Calculated properties

Ce in place of Hf at the 180° domain wall on (010) in polar orthorhombic (Pca21) HfO2 (with the tetragonal pattern kept and the polar layers in register, charge 0, defect at (0, 0, 0) of the non-polar parent's cell, one defect per 53 Å² of wall, wall moving with oxygen staying in its cation tetrahedron) was studied in r²SCAN+rVV10 (remark: not checked against measurements), where its barrier for the wall to step through the defect (easier direction) equals 0.042 eV, its barrier for the wall to step through the defect (harder direction) equals 0.343 eV, its highest overall climb for the wall to pass the defect (easier direction) equals 0.530 eV, its highest overall climb for the wall to pass the defect (harder direction) equals 0.561 eV and its barrier for the same area of wall without the defect equals 0.264 eV.
Within RPBE//r²SCAN+rVV10, the reaction O-H* + O-Zr(NEtMe)3* → (O)2Zr(NEtMe)2* + HNEtMe (later ligand exchange; following O-H* + Zr(NEtMe)4 → O-Zr(NEtMe)3* + HNEtMe; the grafted Zr is bonded to two O of the surface) on hydroxylated monoclinic ZrO2(-111), with 4.5 bridging OH per nm² (1.33 nm² cell) (remark: r2SCAN+rVV10 missed its lab check on barriers; other bonds change too) is found to have an overall barrier (largest rise from any state to a later one, desorption included) of 0.62 eV.
the gas-phase dissociation MoCp(allyl)(CO)2 → MoCp(CO)2 + allyl was studied in ωB97M-V//ωB97X-D3(BJ) (remark: not checked against measurements), where its bond dissociation energy at 0 K equals 3.37 eV.
Within transition-state theory on r²SCAN+rVV10 with PBEsol's prefactor, one adsorbed Rh atom at a B-type step (triangular microfacet) of Rh(111) with an alternating Rh–Sn step edge (remark: this method missed its lab check on barriers; the adatom is metastable, as it's lower once it enters or rearranges the surface; the slab's magnetism may be an artefact; the added element's arrangement is assumed; the prefactor is assumed, and may be tenfold off; only a scale, as the barrier is under 3 kT) is found to have a rate per path of descending the step by exchange (400 °C) of 1.6e+11 s⁻¹.
Within GGA-PBEsol, a substitutional Ir impurity at the C site in 4H-silicon carbide (+1 charged defect on a quasi-cubic C site of the 4H lattice) (remark: from a small supercell, whose images affect the defect strongly) is found to have a distance from Ir to Si (the 3 nearest Si) of 2.19 Å, a stretching force constant between Ir and Si (the 3 nearest Si) of 19.9 eV/Å², a distance from Ir to Si (the 4th nearest Si) of 2.21 Å and a stretching force constant between Ir and Si (the 4th nearest Si) of 18.0 eV/Å².
Within harmonic transition-state theory on r²SCAN+rVV10//rev-vdW-DF2, the dissociation of adsorbed Ru(PF₃) into adsorbed Ru and adsorbed PF₃ on the Ru(0001) surface at an initial phosphorus coverage of 5.9 atoms/nm² (simulation cell of 1.02 nm² in the surface plane) (remark: the same calculation in rev-vdW-DF2 missed its lab check on clean surfaces' barriers; the surface itself rearranges; an adsorbed state may be short-lived; the barrier may be too low, as DFT didn't follow the whole path) is found to have a log10 of the backward rate constant in s⁻¹ (300 °C, per site at unit coverages) of 1.2.
the Σ5 (430)/(100)[001] asymmetric tilt grain boundary in CsCl-type IrAl was studied in r²SCAN, where its radius of the largest interstitial hole, to the nearest nucleus equals 2.19 Å.
Within r²SCAN, F on O's site next to a vacancy of O in Si2N2O (space group Cmc21) (charge +1, C1 but nearly Cs symmetry, atom: the defect's F, with 2 Si as neighbours) is found to have a single-atom (Einstein) wavenumber (stiffest axis, with all other atoms held) of 459 cm-1, a single-atom (Einstein) wavenumber (middle axis, with all other atoms held) of 268 cm-1 and a single-atom (Einstein) wavenumber (softest axis, with all other atoms held) of 234 cm-1.
wz-GaN with a cation-site Sc concentration of 8.33% ((0001) film, biaxial strain ε = -1%, one Ga₄₄Sc₄N₄₈ quasirandom cell, lowest-lying unconstrained +P to −P path found, 48 f.u.) was studied in r²SCAN+rVV10, where its volume per cation site (at the transition state) equals 23.20 Å³, its c/a ratio (at the transition state) equals 1.677 and its theoretical band gap (at the transition state) equals 2.50 eV.
Within r²SCAN+rVV10, Ti(OMe)4 adsorbed on bare C54-TiSi2(001) (coverage 0.64 per nm², intact) (remark: the thin slab distorts; the surface is metastable, as it has a lower form; a bond of the surface opens) is found to have a shortest bond from adsorbate Ti to surface Si of 2.51 Å, a shortest bond from adsorbate O to surface Ti of 1.96 Å, a largest change in Ti-O bond length on adsorption of 0.296 Å and a largest change in C-O bond length on adsorption of 0.032 Å.
Within binary-encounter-Bethe (BEB) theory on Hartree-Fock orbitals with an ωB97M-V threshold, gaseous Ir(NH2)3 (name: triamidoiridium) (remark: not checked against measurements; Hartree-Fock's electronic state may differ from DFT's) is found to have a total electron-impact ionization cross section at 50 eV of 13.5 Å², a total electron-impact ionization cross section at 70 eV of 14.3 Å², a total electron-impact ionization cross section at 100 eV of 14.0 Å², a total electron-impact ionization cross section at 200 eV of 11.3 Å², a total electron-impact ionization cross section at 500 eV of 6.74 Å² and a total electron-impact ionization cross section at 1000 eV of 4.11 Å².
Within r²SCAN+rVV10, a free-standing fluorite (Fm-3m) CeO₂(110) slab with 8 cation layers (under -2% biaxial strain, clean surfaces) (remark: not checked against measurements) is found to have a mean bond length of O bound to 3 cations (at the surface) of 2.29 Å and a mean Bader charge of O bound to 3 cations (at the surface) of -1.16 e.
bulk ZnO (P63mc) in which gallium occupies 2.78% of the zinc positions (impurity density 1.2×10²¹ cm⁻³) (periodic charge-neutral doping, pristine r2SCAN lattice constants, SOC not included) was studied in LAK on r²SCAN geometries (remark: not checked against measurements), where its Fermi level above the conduction band edge (undoped host with as many electrons in rigid bands) equals 1.181 eV and its density of states at the Fermi level (undoped host with as many electrons in rigid bands) equals 2e+21 per eV per cm³.
The ligand transfer F* + In(CH3)3 → CH3* + InF(CH3)2, which hands CH3 to a top La atom (originally bonded to 9 F) on LaF₃ (0001) surface (lateral cell area of 1.33 nm²) was studied in HSE06-D3(BJ)//r²SCAN+rVV10 (remark: r2SCAN+rVV10 missed its lab check on barriers; a higher saddle may lie on the way; no saddle was found), where its overall barrier (largest rise from any state to a later one, desorption included) equals 2.79 eV.
A substitutional Sn impurity at the Al site in θ-copper dialuminide (space group I4/mcm) was studied in GGA-PBEsol (remark: not checked against measurements), where its change in formation energy at a hydrostatic volume change of -1.5% equals 86 meV, its change in formation energy at a hydrostatic volume change of +1.5% equals -82 meV, its change in formation energy at -2% biaxial strain in the (001) plane equals 133 meV, its change in formation energy at +2% biaxial strain in the (001) plane equals -96 meV, its change in formation energy at -1% strain under uniaxial stress along [100] equals 20 meV and its change in formation energy at +1% strain under uniaxial stress along [100] equals -15 meV.
Within HISS + transition-state theory with a kT/h prefactor, Si dangling bond back-bonded to two N and one O near the Si₂N₂O/Si(001) interface (3.5 Å into the amorphous Si2N2O from interface 1, total charge 0, reaction: Si-H + HF → Si-F + H2) (remark: one path at one site in one model; the products have a lower arrangement; not checked against measurements) is found to have a log10 of the zero-point-corrected reverse rate per second (at 125 °C) of -12.6 and a log10 of the zero-point-corrected reverse rate per second (at 400 °C) of -2.0.
Within r²SCAN, an O atom (bonded to 3 Ga; 2.71 Å from the defect) at an O vacancy holding one H (charge +1; as H on metal; the missing O was bonded to 3 Ga; nearest metals Ga at 1.7 Å, Ga at 1.9 Å, Ga at 2.0 Å, Zn at 3.5 Å and Zn at 3.5 Å) in non-crystalline In–Ga–Zn oxide with [In]:[Ga]:[Zn] = 1:3:2 (remark: such values missed their lab check; a learned potential made the glass) is found to have a quadrupole coupling C_Q of ¹⁷O of 6.23 MHz and a field-gradient asymmetry η of 0.57.
Within r²SCAN, a Rh interstitial defect in alpha-alumina (space group R-3c) (charge +3, atom: O with 3 Al at 1.86 to 2.08 Å and 1 Rh at 1.95 Å, 1.9 Å from the defect) is found to have a Bader charge of O (ground state) of -1.41 e and a change in the Bader charge of O (from the perfect crystal) of 0.26 e.
Within rev-vdW-DF2, Ni replacing one Pd atom in isolated 1L pentagonal PdSe₂ (remark: a lower bound, as the guest's own compounds aren't counted; not checked against measurements) is found to have a formation energy when neutral (Se-rich, with Ni from fcc Ni) of -0.14 eV and a formation energy when neutral (Pd-rich, with Ni from fcc Ni) of 0.24 eV.
gaseous TiBr2⁻ (quartet, anion of: titanium dibromide) was studied in ωB97X-D3(BJ) (remark: a ground state's spin is unsure), where its harmonic wavenumber (mode 1 of 4 in ascending order) equals 31 cm-1, its harmonic wavenumber (mode 2 of 4 in ascending order) equals 32 cm-1, its harmonic wavenumber (mode 3 of 4 in ascending order) equals 159 cm-1 and its harmonic wavenumber (mode 4 of 4 in ascending order) equals 308 cm-1.
Within RPBE//rev-vdW-DF2, an adlayer of atomic Cl on Ni-terminated δ-Ni₂Si(100) (axes b < a < c) (simulation cell of 1.05 nm² in the surface plane) (remark: not checked against measurements; the surface itself rearranges; at best metastable in rev-vdW-DF2) is found to have a mean formation energy per adsorbate (11.5 per nm², against Cl2(g)) of -0.81 eV and a mean formation energy per adsorbate (12.4 per nm², against Cl2(g)) of -0.61 eV.
attack by H₃PO₄(aq) on the SiON model cluster Si(OSiH₃)(NH₂)₂-NHSiH₃ with rupture of the Si–N bond (3 additional explicit water molecules, 1 M etchant, associative mechanism) was studied in ωB97M-V/SMD//B3LYP-D4 (remark: this method missed its lab check; probably overstates the barrier, as another protonated group would leave first; ωB97M-V's Si-N barriers are far below those from measured etch rates), where its Gibbs energy barrier at 25 °C (largest rise from the reactants or any minimum reached first) equals 44.2 kJ/mol and its log10 of the Eyring rate per bond in s⁻¹ (25 °C, 1 mol/L of etchant) equals 5.0.
the reaction Ir(PF3)3* → Ir(PF3)2* + PF3* on Ir(111) was studied in r²SCAN+rVV10//rev-vdW-DF2 (remark: this method puts whole depositions too far uphill), where its reaction energy (each species adsorbed separately) equals -0.36 eV.
Within ωB97M-V//ωB97X-D3(BJ), gaseous Ti(OiPr)⁻ (anion of: isopropoxotitanium) is found to have a ground-state spin multiplicity of 3.
A substitutional Sb impurity at the N site in beta-silicon nitride (N site with 3 Si ligands, mean bond length 1.74 Å, net spin moment 1 μB when the charge is -3 and 0 μB when it is -4) was studied in DD-r²SCAN (remark: it has rearranged away from the named sites; one charge is never the lowest (negative U); an unsure charge correction), where its mass-weighted displacement ΔQ between the charge states (-3/-4) equals 4.03 amu^½ Å and its largest displacement of an atom between the charge states (-3/-4) equals 0.31 Å.
Within ωB97M-V//ωB97X-D3(BJ), H atom loss from the rearranged gas-phase WH₂F₄⁺ ion to give WHF₄⁺ (remark: not checked against measurements) is found to have a dissociation energy at 0 K of 2.30 eV.
Within r²SCAN, a freestanding 0.84-nm-thick (001)-oriented thin film of orthorhombic nickel monosilicide (space group Pnma) (12 atomic layers thick, terminated on each side by Si 0.59 Å above the next Ni plane before relaxation, ordered top-side N adsorption at 5.9×10¹⁴ atoms/cm²) (remark: not checked against measurements) is found to have an adsorption energy per N atom (against ½ N2, negative if bound, without zero-point energy) of -0.15 eV.
The etch step (*O)3SiF + HF(g) + MeOH(g) → (*O)2SiF2 + *OH + CH3OH(g) (HF breaking the Si-O back bond, with MeOH as the proton's relay) on α-cristobalite SiO2(101) with 4.9 single silanols per nm² (1.63 nm² cell) was studied in transition-state theory on rev-vdW-DF2//r²SCAN+rVV10 (remark: r2SCAN+rVV10 missed its lab check on barriers; the products lie above the transition state), where its log10 of the rate constant of crossing the barrier in s⁻¹ (from the adsorbed state, 25 °C) equals -13.2, its log10 of the rate constant of crossing the barrier in s⁻¹ (from the adsorbed state, 250 °C) equals -2.5 and its log10 of the rate constant of crossing the barrier in s⁻¹ (from the adsorbed state, 600 °C) equals 3.2.
A substitutional Rh impurity at the Si site in zinc-blende GeSi was studied in DD-RSH-CAM, where its zero phonon line (electron capture at charge +1) equals 0.63 eV.
Within r²SCAN-D4//ωB97X-D3(BJ), the gas-phase dissociative ionization e⁻ + PhNHMe → Ph + NHMe⁺ (rearranged) + 2 e⁻ (parent molecule: N-methylaniline) is found to have a thermochemical threshold energy at 0 K of 10.16 eV.
the product complex of the gas-phase protolysis RuCp2 + N2H4 → Ru(NH2NH)Cp + CpH (singlet state) was studied in ωB97X-D3(BJ), where its H-C distance (bond that the reaction forms) equals 1.10 Å and its H-C Mayer bond order (bond that the reaction forms) equals 0.91.
Within r²SCAN, F interstitial in amorphous In-Ga-Zn-O (In:Ga:Zn = 2:2:1) (charge -1, as a fluoride ion, with F bonded to Ga at 2.15 Å, Ga at 2.25 Å, In at 2.27 Å) (remark: a learned potential made the glass) is found to have a highest harmonic wavenumber of the defect's atoms, with the host held of 328 cm-1 and a Bader charge of that F of -0.81 e.